formula	symmetry	case	functional	remark	result
cubic TaMoFe4 intermetallic	F-43m	Re_{Mo} defect, 1-in-4 replacement	r2SCAN+rVV10	doubtful: it includes the strain energy of another functional's geometry	substitutional energy -0.20 eV
HfScNbB6	P-6m2	-	r2SCAN	-	polycrystalline transverse sound velocity 5.821 km/s; Debye temperature from elastic wave velocities 893.8 K
rhombohedral Sc2AsSe(11-20) surface	R-3m	film 7.6 angstroms in thickness	HSE06	doubtful: it includes the strain energy of another functional's geometry	surface energy per unit area 1.20 J m-2
monoclinic calcium platinum phosphide (CaPt3P)	C2/m	v_{Pt}^{0} defect (12-fold site), 30-atom supercell, referenced to the pure elements	r2SCAN+SOC	doubtful: it includes the strain energy of another functional's geometry	E_f 1.25 eV
rhombohedral magnesium titanium nitride (MgTiN2)	R-3m	(11-20) surface, film 13.5 angstroms in thickness	MACE-MPA-0 (machine-learned potential)	-	surface energy per unit area 2.30 J m-2
trigonal Mo2V2S3Te5	P3m1	Va_{Te}^{0} defect (site 5 of 5), cell size N_atoms = 36	HSE06	-	DOS within ~0.4 eV of EF 0.093 states/eV per atom; spin polarization around the Fermi energy 33.62 %; total spin magnetic moment of the cell 8.02 μ_B; maximum local spin moment 1.794 μ_B
orthorhombic Zn4SSeTe2	Pmm2	Te_{Zn}^{0} defect (next to 2 Se and 2 Te), 32-atom supercell, referenced to the pure elements	LDA	doubtful: it includes the strain energy of another functional's geometry	E_f 2.73 eV
monoclinic Hf2Se3Te	Cm	-	rVV10	-	DOS within ~0.4 eV of EF 0.166 states/eV per atom
cubic Ti2CrCo intermetallic	Fm-3m	(110) surface, film 4.2 angstroms in thickness	vdW-DF-C09	-	work function Φ 3.90 eV
tetragonal magnesium cadmium zinc oxide (MgCdZn2O4)	I-42m	Zn_{Cd}^{0} defect, cell size N_atoms = 32	r2SCAN	-	theoretical largest spacing between adjacent energy levels near the Fermi level 1.384 eV; theoretical ε(lowest unoccupied) − ε(highest occupied) 1.384 eV
orthorhombic Ti2VSi2Ge(100) surface	Cmmm	film 10.6 angstroms in thickness	vdW-DF2	-	DOS within ~0.2 eV of EF 0.682 states/eV per atom
tetragonal Mg14YSc intermetallic	P4/mmm	-	PET-MAD-S 1.6 (machine-learned potential)	-	GH 14.20 GPa; Young's modulus E in the Hill approximation 37.47 GPa; elastic stiffness coefficient c11 59.54 GPa; elastic stiffness coefficient c12 24.07 GPa; elastic stiffness coefficient c13 36.61 GPa; elastic stiffness coefficient c33 33.81 GPa
cubic TmHg intermetallic	Pm-3m	-	PBEsol+U+SOC	-	DOS within ~0.2 eV of EF 0.611 states/eV per atom; maximum local spin moment 0.595 μ_B; largest orbital moment magnitude on any atom 1.099 μ_B
CoNiSi	Pnma	(001) surface, 10.5 Å film	HSE06	-	work function Φ 4.69 eV
orthorhombic Mn2Fe2CoPd2Ni	Fmmm	-	MACE-MPA-0 (machine-learned potential)	-	Debye temperature from elastic wave velocities 399.3 K
rhombohedral yttrium vanadium oxide (Y3VO6)	R-3	Cl_{O} defect (site 2 of 2), 1-in-24 replacement	r2SCAN	-	lattice parameter along the a axis 9.450 Å; lattice constant c 10.75 Å; mean distance between the dopant and its 4 nearest neighbours 2.667 Å; volumetric strain based on volume per atom 2.058 %